First-principles data

## In3Se [R-3m]
r2SCAN+rVV10 results
lightness in the CIE L*a*b* color space: 85
CIELAB red-green coordinate a*: -1
b* (CIELAB color): -1
metric chroma C*ab: 2

## AgPd2Te3 [P-3m1]
r²SCAN results
optical reflectivity R at 450 nm: 61 %
optical reflectivity R at 550 nm: 58 %
optical reflectivity R at 633 nm: 63 %
optical reflectivity R at 650 nm: 63 %

## LaCaBa2Se4 [#10]
r2SCAN+rVV10 results
La quadrupolar coupling magnitude: 12.9 MHz
highest nuclear quadrupole resonance frequency of lanthanum: 2.69 MHz

## MoCsO2Cl3 [#74]
r2SCAN+rVV10 results
convex hull distance ΔE_hull: 72 meV atom⁻¹
atomization energy per atom: 4.14 eV per atom
ρ_calc: 3.24 g cm⁻³